Calculated properties

Compound	Symmetry	System	Functional	Remark	Surface energy [J/m2]
Ti3MoRe2(110) surface	Cmmm	-	r²SCAN	-	2.6
Cu3Al2(01-18) surface	R-3m	-	r²SCAN	-	1.4
Sc3AlSi2(041) surface	Cmcm	-	r2SCAN+rVV10	-	1.5
β1-Mg3In(20-25) surface	-	-	r²SCAN	-	0.6
Y5Se3	Pnma	(001) surface	r²SCAN	-	0.7
Co14Au	P42/mnm	(100) surface	r²SCAN	-	2.0
ordered SnTe0.0625S1.9375(10-11) surface	R3m	-	r²SCAN	-	0.4
CdBeGe2N4	I-4	(101) surface	r²SCAN	may be polar	1.8
CoAl2(331) surface	Fm-3m	NSP calculation	r²SCAN	-	1.7
NiGeO3(10-14) surface	R-3	-	r2SCAN+U+rVV10	-	1.6
ordered Cd0.125Zn0.875S(100) surface	F-43m	-	r²SCAN	-	0.7
Ir2AlGe2(01-12) surface	P-3m1	-	r²SCAN	-	1.3